pentatantalum trisilicide in Fmmm, #69, silicon-site antimony (SbSi) (10-fold site), sublattice concentration 1/12; PBE; density of states within about 0.4 eV of the Fermi level 0.385 states/eV per atom